DFT results

When the v_Si^{×} defect (site 2 of 2) in VWSi2C4 (No. 156) (cell size N_atoms = 32) is calculated with PBE, the average DOS within approximately ±0.4 eV of the Fermi level is 0.331 states/eV per atom.

When the V_Al^{×} defect in Sc3AlN4 (No. 166) (32-atom supercell, referenced to the pure elements) is calculated with PBEsol, the ΔE_f is 8.18 eV.

When a sheet of TaSnSe4 (P2/m) (2 layers) is calculated with PBE+D3(BJ), the work function φ is 5.29 eV.

We ran r²SCAN on the (11-20) surface of In2GaTe2Se (P3m1) (6.3 Å film) and found that its average DOS within approximately ±0.2 eV of the Fermi level is 0.183 states/eV per atom.

We ran MACE-MPA-0 (machine-learned potential) on Sn3Ge3P7N (No. 174) and found that its elastic constant C44 is 5.75 GPa and its maximum zone-centre phonon frequency ω_max of the modelled cell is 577.5 cm-1.

We ran r²SCAN on ThPt2Si2(100) (No. 129) (thickness t = 4.3 Å) and found that its work function φ is 4.31 eV.

When CdPbSeTe (No. 156) is calculated with HSEsol, the computed band gap E_g is 1.13 eV.

We ran PBE on HfTiSi4 (F222) and found that its density is 6.135 g/cm^3, its mean nearest-neighbour distance is 2.595 angstrom, its mean interatomic distance between titanium and its 10 nearest neighbouring atoms is 2.754 angstrom and its mean interatomic distance between hafnium and its 10 nearest neighbouring atoms is 2.757 angstrom.